Simulation summary

MgHfO3 (magnesium hafnate) in R-3, (10-17) surface / r²SCAN / surface energy: 1.15 J/m²
Mg2PdAg(103) surface in P4/mmm / r²SCAN / surface energy: 1.09 J/m²